Computed values

According to OFR2, Cu2CaGe in P63/mmc (remark: doubtful: it includes the strain energy of another functional's geometry) has a formation energy of -0.3 eV/atom.
At the PBEsol level, Au3Ag2CuIn2 in Cm shows a formation energy of 0.0 eV/atom.
According to GAM, Mg3Rh2NiIn3 in P-62m (remark: doubtful: it includes the strain energy of another functional's geometry) has a formation energy of -0.2 eV/atom.
According to r²SCAN, ordered Ta0.5Nb1.5Ga in Amm2 has a formation energy of -0.2 eV/atom.
At the r²SCAN level, tungsten diarsenide in C2/m shows a formation energy of -0.1 eV/atom.
According to SOGGA, SnHgCu2SeS3 in Cm has a formation energy of -0.3 eV/atom.
According to rVV10, ordered Al1.5Ga0.5Te5 in P1 (remark: doubtful: it relaxed to a cell whose proportions differ from the given one's by over 8%) has a formation energy of -0.3 eV/atom.
According to PBEsol, SnIrCa in P4/nmm has a formation energy of -0.6 eV/atom.
According to HSE06, Pt2Cu in R-3m (remark: doubtful: it includes the strain energy of another functional's geometry) has a formation energy of -0.1 eV/atom.
At the r²SCAN level, Pb3SnZn2Rh8Fe2 in I4/mmm shows a formation energy of -0.2 eV/atom.
At the MS1 level, Co3Fe3Mn in Fmm2 (remark: doubtful: it includes the strain energy of another functional's geometry) shows a formation energy of -0.1 eV/atom.
According to MACE-MPA-0 (machine-learned potential), GaIn5P4Sb2 in Cm has a formation energy of -0.2 eV/atom.
At the HSE06 level, Ru2Ni3Al2Si3 in Amm2 shows a formation energy of -0.7 eV/atom.
At the PBEsol level, NaPdO6I in P312 shows a formation energy of -0.7 eV/atom.
According to MS-B86bl, Ga3Ni4Sc4Si in P2/m (remark: doubtful: it includes the strain energy of another functional's geometry) has a formation energy of -0.7 eV/atom.
At the r²SCAN-L level, AgRbI2 in I-4m2 (remark: doubtful: it includes the strain energy of another functional's geometry) shows a formation energy of -1.1 eV/atom.
According to r²SCAN, AlGa2AsSe3 in Cm has a formation energy of -0.7 eV/atom.
At the r²SCAN level, ordered Cd0.8Zn0.2S in Imm2 shows a formation energy of -0.8 eV/atom.
At the r²SCAN level, Ga4Cu2P2Se3S in C2 shows a formation energy of -0.6 eV/atom.
At the r²SCAN+SOC level, ScY4La4 in I4/mmm (remark: doubtful: it includes the strain energy of another functional's geometry) shows a formation energy of 0.1 eV/atom.
At the SevenNet-l3i5 (machine-learned potential) level, In2Hf in I41/amd shows a formation energy of -0.1 eV/atom.
At the optB88-vdW level, C40 tungsten silicide shows a formation energy of -0.1 eV/atom. In the lab, WSi2 (C11 tetragonal, I4/mmm) shows a formation enthalpy of -22 kcal/mol.
At the PBEsol level, NiCuV2 in C2/m shows a formation energy of 0.0 eV/atom.
According to r²SCAN, disilver sulfide in P212121 has a formation energy of -0.1 eV/atom. In the lab, Ag2S (P21/c) shows a formation enthalpy of -31.8 kJ/mol (298.15 K).